{"formula": "gas-phase reaction Co(EtCp)2 + NH3 → Co(EtCp)(NH2) + EtCpH", "xc": "transition-state theory on PBE0-D3(BJ)", "remark": "not checked against measurements; a ground state's spin is unsure; the products need a change of spin; the barrier from the reactants' complex may be much higher", "log10 of the rate per molecule in s⁻¹ at a co-reactant partial pressure of 100 Pa and 200 °C": -11.4, "log10 of the rate per molecule in s⁻¹ at a co-reactant partial pressure of 100 Pa and 300 °C": -9.0, "log10 of the rate per molecule in s⁻¹ at a co-reactant partial pressure of 100 Pa and 400 °C": -7.4}
{"formula": "Sc-doped monoclinic HfO2 (P21/c) with Sc on 6.25% of cation sites and charge-compensating vacancies on 1.56% of O sites", "case": "lattice-matched to the polar phase's (001) plane under +1% biaxial strain, own minimum-energy orientation, cation disorder from a single Hf30Sc2O63 SQS", "xc": "PBEsol", "remark": "not checked against measurements", "calculated Eg (counting any defect levels) [eV]": 3.7}
{"formula": "Ti atom inserted into amorphous TiN", "case": "geometry-optimized from the largest cavities, site average", "xc": "r²SCAN", "remark": "not checked against measurements; a learned potential made the glass", "insertion energy relative to bulk Ti [eV]": -0.95}
{"formula": "cubic Y2O3", "case": "N–vacancy defect pair (N_O–V_O), most stable configuration of each charge state", "xc": "HSE06", "remark": "not checked against measurements", "relaxation volume for q = +1, EF at the VBM [Å^3]": 4.3, "ΔV_rel (q = +1, EF = EC) [Å^3]": 9.0, "lower bound over defect orientations of the formation energy change per unit tensile biaxial strain in the (001) plane, charge +1, Fermi level at VBM [meV/%]": -60, "maximum dE_f/dε over defect orientations for biaxial tensile strain in the (001) plane, q = +1, EF at the VBM [meV/%]": -6, "minimum ∂E_form/∂ε over orientations, uniaxial tension along [110] with lateral relaxation, charge state +1, Fermi level at Ev [meV/%]": -44, "formation energy change per unit tensile strain under [110] uniaxial stress, highest value over orientations, q = +1, EF at the valence band maximum [meV/%]": 29}
{"formula": "melt-quenched amorphous InGaZnO4 (quench rate 3 K/ps)", "case": "O atom (bonded to 4 Zn; 3.04 Å from the defect) at interstitial H (charge -1; as H on metal; nearest metals Zn at 1.6 Å, Zn at 1.7 Å, Ga at 2.7 Å, In at 2.9 Å and In at 3.3 Å)", "xc": "r²SCAN", "remark": "such values missed their lab check; a learned potential made the glass; usually not the lowest form at this charge", "¹⁷O quadrupolar coupling constant C_Q [MHz]": 1.15, "quadrupolar asymmetry": 0.68}
{"formula": "gas-phase reaction GeCl3(StBu) → GeCl3(SH) + Me2C=CH2", "xc": "transition-state theory on CCSD(T)//PBE0-D3(BJ)", "remark": "not checked against measurements", "base-10 logarithm of the high-pressure limiting rate constant (in s⁻¹) at 200 °C": -7.3, "base-10 logarithm of the high-pressure limiting rate constant (in s⁻¹) at 300 °C": -3.6, "base-10 logarithm of the high-pressure limiting rate constant (in s⁻¹) at 400 °C": -0.9}
{"formula": "cassiterite (SnO2)", "case": "O-site C, charge -1, spin 1/2, about C2v symmetry, nucleus: Sn with 5 O at 2.06 to 2.12 Å and 1 C at 2.08 Å, 2.08 Å from the atom with the most spin, mean of 3 alike", "xc": "HSE06", "remark": "the isotropic part lacks core polarization", "smallest-magnitude principal value of the ¹¹⁹Sn hyperfine tensor [MHz]": 638, "intermediate-magnitude principal value of the ¹¹⁹Sn hyperfine tensor [MHz]": 666, "principal ¹¹⁹Sn hyperfine coupling constant of largest magnitude [MHz]": 689}
{"formula": "surface reaction CC(O)O_ads → CO2_ads + C_ads over Ir(211)", "xc": "harmonic transition-state theory on rev-vdW-DF2", "remark": "this method missed its lab check on barriers", "log10 kf(200 °C) in s⁻¹": 3.1, "log10 kf(300 °C) in s⁻¹": 5.1, "log10 kf(400 °C) in s⁻¹": 6.4, "log10 kb (s⁻¹ per site, unit coverages) at 300 °C": 3.8}